First-principles data

tantalum digermanide (0001)/MgB9N(0001) by r2SCAN+rVV10 (remark: this method failed a lab check: work of separation) => ideal work of separation 2.82 J/m2
Pnma PtGe(001) on Cmc21 SrBi2Ta2O9(100) by r2SCAN+rVV10 => shortest interatomic distance across the interface 1.88 Å, interface dipole -0.28 eV
amorphous Si0.9Al0.1O0.43N1.01 on GaN by dielectric-dependent PBE0 (remark: a learned potential made the glass) => computed insulator band gap 5.530 eV
chromium monosilicide/InGaP2(001) by r2SCAN with HSE06 band edges (remark: this method failed a lab check: a barrier's change between two contacts on one III–V crystal; this method failed a lab check: a barrier's change between two nitrides or other such compounds on Si or Ge) => n-type Schottky barrier 0.81 eV, p-type Schottky barrier 0.92 eV
P42/mnm MoO2(100) on Pnma SrCO3(100) by r2SCAN+rVV10 => shortest interatomic distance across the interface 2.13 Å, interface dipole 2.50 eV
titanium dioxide (100) [P4_2/mnm] with an YMg(110) overlayer by r2SCAN+rVV10 with HSE06 band edges (remark: this method failed a lab check: a barrier's change between two metals on one substrate) => n-type Schottky barrier 0.46 eV, p-type Schottky barrier 2.92 eV
nickel disilicide/silicon(100), with segregated Au by r2SCAN with HSE06 band edges (remark: this method failed its lab check) => n-type Schottky barrier 0.50 eV, p-type Schottky barrier 0.62 eV
trinickel phosphide (110)/Ca4As2O(001) by r2SCAN+rVV10 (remark: this method failed a lab check: work of separation) => ideal work of separation 1.35 J/m2